* Zr in siliceous STF zeolite containing 2 Ge: PBE-D3 magnitude of the CH3CN adsorption energy 102 kJ mol⁻¹, volumetric mass density 1.94 g/cm3, limiting pore diameter 4.6 angstrom